Computed values

When Ba6Ga2Sb (space group Immm) is calculated with r²SCAN, the net spin moment is 0.0 μ_B/atom.
When Mg3MoN3 (space group #63) is calculated with HSE06, the size of the largest magnetic moment inside any molybdenum atomic sphere is 0.36 μB.